First-principles data

Within DFT-r2SCAN, the O_{C}-Mg_{Si} associate in 4H-silicon carbide (4H structure, charge state 0, at the silicon site coordinated by 4 C at 1.88 to 1.89 Å and the carbon site coordinated by 4 Si at 1.88 to 1.90 Å) (remark: such values missed their lab check) is found to have an initial-state shift in Si 2p core-electron binding energy (ΔCEBE) from its perfect-crystal value, for a single atom 4.0 Å from the defect center of -0.35 eV.